Calculated properties

aminated monoclinic HfO2(001), with 3.8 bridging NH2 and 3.8 bridging OH per nm², Cl atom (bonded to Mo, and to Hf of the surface; accepting an H bond from N) of intact adsorbed MoO2Cl2, coverage 0.95 per nm² / HSE06 ΔSCF on r²SCAN+rVV10 geometries (remark: not checked against measurements; the surface is metastable, as it has a lower form) / core-level Cl 2p3/2 binding-energy shift (relative to Cl bonded to Mo in gaseous MoO2Cl2): -3.77 eV